anatase TiO2 [I41/amd], interstitial Mo, in the growth that favours it most, with chemical potentials relative to the elements of 0 eV for Mo; r2SCAN with HSE06 band edges (remark: a lower state may be missing; an unsure finite-size correction; not checked against measurements); energy of formation for net charge +6 with the electron chemical potential at the VBM: -14.84 eV; energy of formation for net charge +5 with the electron chemical potential at the VBM: -12.89 eV; energy of formation for net charge +4 with the electron chemical potential at the VBM: -10.46 eV; ΔH_f (E_F = E_VBM + E_g/2): -3.94 eV
ordered Hf0.5Zr0.5O2 [P2_1], Ge-for-Hf substitution (GeHf), ordered alloy, under the most favorable growth conditions for the defect, Δμ_Ge = -3.38 eV and Δμ_Hf = -9.21 eV relative to the elemental phases; r2SCAN with HSE06 band edges + a polaron self-interaction correction (remark: not checked against measurements); energy of formation for net charge +1 with the electron chemical potential at the VBM: 0.40 eV
α-Si3N4 [P31c], Sn-for-Si substitution (SnSi), Wyckoff position 6c, coordinated by 4 N at an average distance of 1.74 Å, most favourable growth conditions, Δμ_Sn = 0 eV and Δμ_Si = -1.6 eV relative to the elemental phases; r2SCAN with HSE06 band edges (remark: not converged with the cell's size; not checked against measurements); energy of formation for net charge 0 with the electron chemical potential at the VBM: 2.76 eV; energy of formation for net charge -1 with the electron chemical potential at the VBM: 7.94 eV; energy of formation for net charge -2 with the electron chemical potential at the VBM: 11.75 eV; ΔH_f (E_F = E_VBM + E_g/2): 2.76 eV
zinc-blende GeSi [F-43m], Mg on Ge's site, in the growth that favours it most, with chemical potentials relative to the elements of -0.53 eV for Mg and 0 eV for Ge; r2SCAN with HSE06 band edges (remark: the defect may not keep this charge in a larger cell; not checked against measurements); energy of formation for net charge +1 with the electron chemical potential at the VBM: 3.30 eV
t-ZrO2, Ni-for-Zr substitution (NiZr), atoms exchanged with reservoirs of the pure elements; DFT-HSE06 (remark: a hybrid suits this metal reservoir poorly; not checked against measurements); energy of formation for net charge -3 with the electron chemical potential at the VBM: 18.65 eV; energy of formation for net charge -4 with the electron chemical potential at the VBM: 24.02 eV
inverse spinel Zn2SnO4 [P4_122], Cl interstitial (Cl(i)), at the chemical-potential limit giving the lowest formation energy, Δμ(Cl) = -1.2 eV (elemental reference); r2SCAN with HSE06 band edges (remark: a lower state may be missing; not checked against measurements); energy of formation for net charge +1 with the electron chemical potential at the VBM: 2.54 eV; energy of formation for net charge 0 with the electron chemical potential at the VBM: 5.64 eV; energy of formation for net charge -1 with the electron chemical potential at the VBM: 7.98 eV; ΔH_f (E_F = E_VBM + E_g/2): 4.17 eV
2H-WS2 [P6_3/mmc], N interstitial (N(i)), at the chemical-potential limit giving the lowest formation energy, Δμ(N) = -1.03 eV (elemental reference); r2SCAN+rVV10 with HSE06 band edges (remark: a lower state may be missing; not checked against measurements); energy of formation for net charge +1 with the electron chemical potential at the VBM: 3.85 eV; energy of formation for net charge 0 with the electron chemical potential at the VBM: 3.65 eV; energy of formation for net charge -1 with the electron chemical potential at the VBM: 4.31 eV; ΔH_f (E_F = E_VBM + E_g/2): 3.52 eV
ferroelectric LiTaO3 [R3c], In-for-Ta substitution (InTa), at the chemical-potential limit giving the lowest formation energy, Δμ(In) = -2.98 eV, Δμ(Ta) = -8.51 eV (elemental references); r2SCAN with HSE06 band edges (remark: not checked against measurements); energy of formation for net charge +2 with the electron chemical potential at the VBM: 1.85 eV; energy of formation for net charge +1 with the electron chemical potential at the VBM: 3.16 eV; energy of formation for net charge 0 with the electron chemical potential at the VBM: 4.59 eV; energy of formation for net charge -2 with the electron chemical potential at the VBM: 6.35 eV; ΔH_f (E_F = E_VBM + E_g/2): 0.92 eV
B3 AlP, Mg interstitial (Mg(i)), at the chemical-potential limit giving the lowest formation energy, Δμ(Mg) = -0.38 eV (elemental reference); r2SCAN with HSE06 band edges + a hydrogenic model with r2SCAN's band mass (remark: a lower state may be missing; not checked against measurements); energy of formation for net charge +1 with the electron chemical potential at the VBM: 1.16 eV; energy of formation for net charge 0 with the electron chemical potential at the VBM: 3.39 eV
zinc-blende SiC, Sr-for-C substitution (SrC), at the chemical-potential limit giving the lowest formation energy, Δμ(Sr) = -0.88 eV, Δμ(C) = -0.41 eV (elemental references); r2SCAN with HSE06 band edges (remark: not converged with the cell's size; not checked against measurements); energy of formation for net charge +2 with the electron chemical potential at the VBM: 8.52 eV; energy of formation for net charge +1 with the electron chemical potential at the VBM: 10.08 eV; ΔH_f (E_F = E_VBM + E_g/2): 10.74 eV
wurtzite GaN [P63mc], interstitial O, in the growth that favours it most, with chemical potentials relative to the elements of -3.3 eV for O; r2SCAN with HSE06 band edges (remark: a lower state may be missing; not checked against measurements); energy of formation for net charge +2 with the electron chemical potential at the VBM: 4.47 eV; energy of formation for net charge +1 with the electron chemical potential at the VBM: 3.95 eV; energy of formation for net charge 0 with the electron chemical potential at the VBM: 5.12 eV; energy of formation for net charge -1 with the electron chemical potential at the VBM: 8.60 eV; energy of formation for net charge -2 with the electron chemical potential at the VBM: 10.48 eV; ΔH_f (E_F = E_VBM + E_g/2): 5.12 eV
α-quartz SiO2 [P3_221], Zr-for-Si substitution (ZrSi), at the chemical-potential limit giving the lowest formation energy, Δμ(Zr) = -2.43 eV, Δμ(Si) = 0 eV (elemental references); r2SCAN with HSE06 band edges (remark: not converged with the cell's size; not checked against measurements); energy of formation for net charge 0 with the electron chemical potential at the VBM: 1.84 eV; energy of formation for net charge -1 with the electron chemical potential at the VBM: 9.34 eV; energy of formation for net charge -2 with the electron chemical potential at the VBM: 16.17 eV; ΔH_f (E_F = E_VBM + E_g/2): 1.84 eV
tetragonal PbTiO3, Zn interstitial (Zn(i)), at the chemical-potential limit giving the lowest formation energy, Δμ(Zn) = -0.61 eV (elemental reference); r2SCAN with HSE06 band edges (remark: a lower state may be missing; not checked against measurements); energy of formation for net charge +2 with the electron chemical potential at the VBM: -1.37 eV; energy of formation for net charge +1 with the electron chemical potential at the VBM: 1.49 eV; ΔH_f (E_F = E_VBM + E_g/2): 1.68 eV
beta-Ga2O3 [C2/m], Ir-for-Ga substitution (IrGa), Wyckoff position 4i, 6-fold coordinated by O at 2.00 Å on average, chemical potentials chosen to minimize the formation energy, μ_Ir = 0 eV and μ_Ga = -3.08 eV referenced to the elements; r2SCAN with HSE06 band edges (remark: the defect may not keep this charge in a larger cell; an unsure finite-size correction; not checked against measurements); energy of formation for net charge +3 with the electron chemical potential at the VBM: -2.15 eV
2H-MoS2, As-for-S substitution (AsS), at the chemical-potential limit giving the lowest formation energy, Δμ(As) = -0.19 eV, Δμ(S) = -1.23 eV (elemental references); r2SCAN+rVV10 with HSE06 band edges (remark: not checked against measurements); energy of formation for net charge -1 with the electron chemical potential at the VBM: 1.09 eV; ΔH_f (E_F = E_VBM + E_g/2): 0.35 eV
As2Se3 [C2/m], Cr interstitial (Cr(i)), at the chemical-potential limit giving the lowest formation energy, Δμ(Cr) = -1.87 eV (elemental reference); r2SCAN+rVV10 with HSE06 band edges (remark: a lower state may be missing; not checked against measurements); energy of formation for net charge +6 with the electron chemical potential at the VBM: 1.37 eV; energy of formation for net charge +3 with the electron chemical potential at the VBM: 0.42 eV; energy of formation for net charge +2 with the electron chemical potential at the VBM: 0.79 eV; energy of formation for net charge +1 with the electron chemical potential at the VBM: 1.56 eV; energy of formation for net charge 0 with the electron chemical potential at the VBM: 2.29 eV; energy of formation for net charge -1 with the electron chemical potential at the VBM: 3.30 eV
ordered PbZr0.5Ti0.5O3 [R3m], P interstitial (P(i)), atoms exchanged with reservoirs of the pure elements; DFT-HSE06 (remark: a lower state may be missing; the guest may have taken a host atom's site; not checked against measurements); energy of formation for net charge -3 with the electron chemical potential at the VBM: 12.52 eV
rutile MgF2 [P4_2/mnm], Cl-for-F substitution (ClF), at the chemical-potential limit giving the lowest formation energy, Δμ(Cl) = -3.24 eV, Δμ(F) = -5.76 eV (elemental references); r2SCAN with HSE06 band edges (remark: not checked against measurements); energy of formation for net charge +1 with the electron chemical potential at the VBM: -0.30 eV; energy of formation for net charge 0 with the electron chemical potential at the VBM: 1.34 eV; ΔH_f (E_F = E_VBM + E_g/2): 1.34 eV
1T-HfS2, Zn interstitial (Zn(i)), at the chemical-potential limit giving the lowest formation energy, Δμ(Zn) = -0.1 eV (elemental reference); r2SCAN+rVV10 with HSE06 band edges (remark: a lower state may be missing; not checked against measurements); energy of formation for net charge +2 with the electron chemical potential at the VBM: -2.46 eV; ΔH_f (E_F = E_VBM + E_g/2): -0.61 eV
zinc-blende GaAs [F-43m], I on As's site, in the growth that favours it most, with chemical potentials relative to the elements of -1.06 eV for I and -0.9 eV for As; r2SCAN with HSE06 band edges (remark: not converged with the cell's size; not checked against measurements); energy of formation for net charge +2 with the electron chemical potential at the VBM: 0.62 eV; ΔH_f (E_F = E_VBM + E_g/2): 1.97 eV
2H-WSe2, Sr-for-W substitution (SrW), at the chemical-potential limit giving the lowest formation energy, Δμ(Sr) = -4.74 eV, Δμ(W) = -1.83 eV (elemental references); r2SCAN+rVV10 with HSE06 band edges (remark: not checked against measurements); energy of formation for net charge 0 with the electron chemical potential at the VBM: 5.60 eV; energy of formation for net charge -2 with the electron chemical potential at the VBM: 6.94 eV
h-BN [P6_3/mmc], Ni-for-B substitution (NiB), at the chemical-potential limit giving the lowest formation energy, Δμ(Ni) = 0 eV, Δμ(B) = -1.77 eV (elemental references); r2SCAN+rVV10 with HSE06 band edges (remark: not converged with the cell's size; an unsure finite-size correction; not checked against measurements); energy of formation for net charge -3 with the electron chemical potential at the VBM: 19.22 eV
Al7BN8 [Cm], Cl interstitial (Cl(i)), chemically ordered alloy, elemental reservoirs (Δμ_i = 0 for all species); DFT-HSE06 (remark: a lower state may be missing; not checked against measurements); energy of formation for net charge -1 with the electron chemical potential at the VBM: 6.25 eV
AlSb [F-43m], interstitial Fe, in the growth that favours it most, with chemical potentials relative to the elements of -0.1 eV for Fe; r2SCAN+rVV10 with HSE06 band edges (remark: a lower state may be missing; not converged with the cell's size; not checked against measurements); energy of formation for net charge +2 with the electron chemical potential at the VBM: 1.45 eV